First-principles data

According to transition-state theory on ωB97M-V//r²SCAN+rVV10, the reaction O-H* + Mo(cht)(CO)3 → O-Mo(CO)3(cht·H)* (Mo(cht)(CO)3 = tricarbonyl(cycloheptatriene)molybdenum) at a full inhibitor layer of butylphosphonic acid (bound by BuPO3H2 + OH* → PC4H10O3* + H2O; 3.4 per nm²), less one molecule per cell, on amorphous SiO2 with 4.1 OH/nm² (lateral cell area 1.45 nm², under 10 Pa of gas) (remark: not checked against measurements; one patch of a glass that a learned potential made; the product can fall back, so it assumes a further step that takes 1 s; the slab has a lower form; with estimated vibrations) has a base-10 logarithm of the per-site net rate in s⁻¹ at 150 °C, assuming no competing reactions of -19.2, a base-10 logarithm of the per-site net rate in s⁻¹ at 250 °C, assuming no competing reactions of -18.2 and a base-10 logarithm of the per-site net rate in s⁻¹ at 350 °C, assuming no competing reactions of -17.6.